First-principles data

Na2SrPb2Te4 [R-3m] by DFT (r2SCAN) => high-frequency dielectric constant ε_∞ 8.20, lowest optical phonon frequency ω_opt(Γ) 27 1/cm, highest optical phonon frequency for q → 0 including the nonanalytic term 183 1/cm, average frequency ω_avg of the polar lattice vibrations 47 1/cm
O₄Sr₃ [Cm] by DFT (r2SCAN) => high-frequency dielectric constant ε_∞ 3.40, lowest optical phonon frequency ω_opt(Γ) 59 1/cm, highest optical phonon frequency for q → 0 including the nonanalytic term 981 1/cm, lowest polar transverse optical phonon frequency ω_TO 59 1/cm, Δn(0) 2.02
La2(CN2)NCl [Cmmm] by DFT (r2SCAN) => high-frequency dielectric constant ε_∞ 4.73, lowest optical phonon frequency ω_opt(Γ) 66 1/cm, highest optical phonon frequency for q → 0 including the nonanalytic term 2164 1/cm, average frequency ω_avg of the polar lattice vibrations 121 1/cm
demicheleite-(Br) (BiBrS) by DFT (r2SCAN) => high-frequency dielectric constant ε_∞ 7.51
Cl₆LaLiPb [P3] by DFT (r2SCAN) => high-frequency dielectric constant ε_∞ 4.03
C₂N₄Th [P4/mmm] by DFT (r2SCAN) => high-frequency dielectric constant ε_∞ 4.68, lowest optical phonon frequency ω_opt(Γ) -108 1/cm, highest optical phonon frequency for q → 0 including the nonanalytic term 2257 1/cm
ScTaS4 [P2] by DFT (r2SCAN) => high-frequency dielectric constant ε_∞ 8.82
CN₂O₂Y₂ [P3̄m1] by DFT (r2SCAN) => high-frequency dielectric constant ε_∞ 3.81
KIn(CO3)2 [Pbcn] by DFT (r2SCAN) => high-frequency dielectric constant ε_∞ 2.67, lowest optical phonon frequency ω_opt(Γ) 45 1/cm, highest optical phonon frequency for q → 0 including the nonanalytic term 1593 1/cm
Na2O2 [P-62m] by DFT (r2SCAN) => high-frequency dielectric constant ε_∞ 2.36, lowest optical phonon frequency ω_opt(Γ) 163 1/cm, highest optical phonon frequency for q → 0 including the nonanalytic term 861 1/cm, frequency ω for in-phase motion of sodium and its periodic copies 233 1/cm
cubic Ba₂O₆TaY by DFT (r2SCAN) => high-frequency dielectric constant ε_∞ 4.26, lowest optical phonon frequency ω_opt(Γ) -74 1/cm, highest optical phonon frequency for q → 0 including the nonanalytic term 826 1/cm
BiBrSe [Pnma] by DFT (r2SCAN) => high-frequency dielectric constant ε_∞ 7.97
Na2SrZnSb2 [Pmc21] by DFT (r2SCAN) => high-frequency dielectric constant ε_∞ 10.50
Cu2AsPS2 [C2221] by DFT (r2SCAN) => high-frequency dielectric constant ε_∞ 13.64, lowest optical phonon frequency ω_opt(Γ) 61 1/cm, highest optical phonon frequency for q → 0 including the nonanalytic term 434 1/cm, polar coupling factor 1/ε(∞) − 1/ε(0) 0.0074
BaCl₄Pb [I4₁/amd] by DFT (r2SCAN) => high-frequency dielectric constant ε_∞ 3.47, lowest optical phonon frequency ω_opt(Γ) 25 1/cm, highest optical phonon frequency for q → 0 including the nonanalytic term 201 1/cm, average frequency ω_avg of the polar lattice vibrations 33 1/cm
Ac₂HfMgO₆ [P2₁/c] by hybrid DFT (HSE06) => high-frequency dielectric constant ε_∞ 4.12, lowest optical phonon frequency ω_opt(Γ) 51 1/cm, highest optical phonon frequency for q → 0 including the nonanalytic term 782 1/cm, average frequency ω_avg of the polar lattice vibrations 117 1/cm
Br₆Ra₂Sr [Immm] by DFT (r2SCAN) => high-frequency dielectric constant ε_∞ 3.07
BeO₃Ti [Pmc2₁] by DFT (r2SCAN) => high-frequency dielectric constant ε_∞ 3.75, lowest optical phonon frequency ω_opt(Γ) 81 1/cm, highest optical phonon frequency for q → 0 including the nonanalytic term 979 1/cm
Na₃O₄P [Pmn2₁] by DFT (r2SCAN) => high-frequency dielectric constant ε_∞ 2.17, lowest optical phonon frequency 80 1/cm, highest optical phonon frequency for q → 0 including the nonanalytic term 1095 1/cm, polar coupling factor 1/ε(∞) − 1/ε(0) 0.239
Cl₅Rb [I4/mmm] by DFT (r2SCAN) => high-frequency dielectric constant ε_∞ 2.81
BrClPb [Pnma] by DFT (r2SCAN) => high-frequency dielectric constant ε_∞ 5.43
Ga2As2Te5 [P-3m1] by DFT (r2SCAN) => high-frequency dielectric constant ε_∞ 25.01
rhombohedral BiFeO3 [R3c] by PBE+U => high-frequency dielectric constant ε_∞ 8.05, lowest optical phonon frequency ω_opt(Γ) 79 1/cm, highest optical phonon frequency for q → 0 including the nonanalytic term 595 1/cm
H₄InO₄Rb [C2] by DFT (r2SCAN) => high-frequency dielectric constant ε_∞ 2.73, lowest optical phonon frequency ω_opt(Γ) 50 1/cm, highest optical phonon frequency for q → 0 including the nonanalytic term 3737 1/cm